Calculated properties

formula, symmetry, case, method, lowest optical phonon at the zone centre (negative if imaginary) [cm⁻¹]
GaKO2, "Pna21, no. 33", lattice parameters set to KAlO2 values, PBEsol, 53.21